Computed values

crystal  symmetry  system  theory  remark  result
VIrRhCo  Pmmm  -  SevenNet-l3i5 (machine-learned potential)  -  formation energy -0.3 eV per atom
Li2HgSnS2Te2  #42  -  r²SCAN  -  cell volume per atom 28 A^3/atom
WRuCoSi3  #25  -  MS2  -  DOS within ~0.2 eV of EF 0.415 states/eV per atom
Au2Ni2TeO6  #12  -  AM05+U  not the ground state  DOS within ~0.4 eV of EF 0.065 states/eV per atom; degree of spin polarisation around EF 14.66 %; highest spin magnetic moment among all atomic sites 1.746 Bohr magnetons
Cd2BO3F  R-3c  -  PET-OMat-S (machine-learned potential)  -  isotropic shear modulus μ (Hill approximation) 9.36 GPa; Hill-averaged Young's modulus 26.74 GPa; elastic modulus C11 106.6 GPa; elastic modulus C12 58.30 GPa; elastic modulus C13 50.60 GPa; elastic modulus C33 59.92 GPa
CaNi3Si2  #191  (10-10) plane strained biaxially by +2%  r²SCAN  -  theoretical energy band gap 0.0 eV
ordered Hf0.5Zr1.5PbAs  #164  P-3m1 ordered phase, 0% dissimilar pairs  PET-OMat-S (machine-learned potential)  -  formation energy -0.6 eV per atom
Cu2HgSiSTe3  #8  -  r²SCAN  without LO-TO splitting  maximum zone-center phonon frequency (no LO-TO splitting) 452 1/cm
CaInAlSe4  #82  -  OFR2  doubtful: it relaxed to a cell whose proportions differ from the given one's by over 8%  effective mass of electrons 0.30 m0
MnRhAgSn  #216  -  r²SCAN+SOC  -  DOS within ~0.2 eV of EF 0.450 states/eV per atom; highest spin magnetic moment among all atomic sites 4.081 Bohr magnetons; magnitude of the largest atomic orbital magnetic moment 0.009 Bohr magnetons
FePd5Sb  #123  -2.25% [110] uniaxial strain, lateral dimensions fixed  GGA-PBEsol  -  magnetic moment 0.0 μB/atom
Ba2MnP2O8  #12  (001) plane strained biaxially by +0.8%  HSE  -  magnetic moment 0.4 μB/atom